Calculated properties

ZnK3F6 [I4/m], neutral Li interstitial (Li_i), 30 atoms per supercell
functional: LDA
D(E) averaged from about 0.4 eV below to about 0.4 eV above E_F: 0.656 states/eV per atom

SrBaO2 (11-20) [P-6m2], 9.1 Å thick film
functional: LDA
remark: doubtful: it includes the strain energy of another functional's geometry
specific surface energy: 0.96 J/m^2

Cd4BeTe5 (100) [Imm2], 4.4 Å thick film
functional: PBEsol
electron affinity: 3.27 eV

Al3MgSr [I-4m2], neutral Mg on the Al site (Mg_Al) (4-fold site), 45 atoms per supercell
functional: r²SCAN-L
D(E) averaged from about 0.4 eV below to about 0.4 eV above E_F: 0.306 states/eV per atom

Sn4S4Se3Te [Pm], neutral Li interstitial, 24-atom cell
functional: r²SCAN+D3(BJ)
D(E) averaged from about 0.4 eV below to about 0.4 eV above E_F: 0.173 states/eV per atom

CuCo3Al2 [P4/mmm]
functional: PBEsol
volume: 11.1 Å³/atom

B4PAs2Sb (11-20) [R3m], 5.1 Å thick film
functional: MVS
remark: doubtful
electron work function: 5.53 eV

Rh2TiHfSi2 [Pmn21]
functional: r2SCAN
incompressibility: 202 GPa

Pd2Ca3 [R-3], La atom occupying a Ca lattice site (La_Ca) (14-fold site), 1 in every 18 substituted
functional: r²SCAN+SOC
D(E) averaged from about 0.4 eV below to about 0.4 eV above E_F: 0.423 states/eV per atom

TlSe-type GaInSe2 (100), 12.2 Å thick film
functional: HSE06
calculated bandgap: 0.00 eV

elemental rhodium (0001) [R-3m], 6.5 Å thick film
functional: r2SCAN
D(E) averaged from about 0.2 eV below to about 0.2 eV above E_F: 1.559 states/eV per atom

LuY2Fr3S6 [C2/m]
functional: r2SCAN
v_t (polycrystal): 2.211 km s⁻¹
θ_D^el: 236.4 K